Formula & Symmetry & Case & Functional & Remark & Result \\
\hline
cubic Pd2HfLi & Fm-3m, #225 & lattice parameters set to MgHfPd2 values & r2SCAN-L & - & DOS within ~0.2 eV of EF 0.615 states/eV per atom; mean Fermi speed 5.777 10⁵ m/s \\
LaCuGe & P63/mmc & - & PBEsol+SOC & - & DOS within ~0.2 eV of EF 0.343 states/eV per atom \\
tetragonal NiMnCoFe3 & P4mm, #99 & biaxially strained by -1.6% in the (001) plane & DFT-PBEsol & - & DOS within ~0.2 eV of EF 1.345 states/eV per atom; spin polarization near EF -28.45 %; largest local magnetic moment (spin contribution) 2.686 Bohr magnetons; strain energy per atom 1.250 meV per atom; average in-plane stress (tensile positive) -0.710 GPa \\
tetragonal Co8Ti & I4/mmm, #139 & [001] axis strained uniaxially by -2.4% & DFT-r2SCAN & doubtful & DOS within ~0.2 eV of EF 0.807 states/eV per atom; spin polarization near EF -73.01 %; largest local magnetic moment (spin contribution) 1.680 Bohr magnetons \\
Ta2WMo6 & C2/m & -1% uniaxial strain along [001] & DFT-HSE06 & - & DOS within ~0.2 eV of EF 0.385 states/eV per atom; strain energy per atom 1.638 meV per atom; tension-positive uniaxial stress -3.247 GPa \\
rhombohedral CoGaF6 & R-3, #148 & - & DFT-r2SCAN & doubtful: the run may have ended in a false, metastable or unconverged electronic or spin state & DOS within ~0.2 eV of EF 0.648 states/eV per atom \\
tetragonal PdMnN2 & I-42d, #122 & - & MVS & - & DOS within ~0.2 eV of EF 0.787 states/eV per atom \\
PtCu6In & P-6m2 & - & BEEF-vdW & - & DOS within ~0.2 eV of EF 0.346 states/eV per atom \\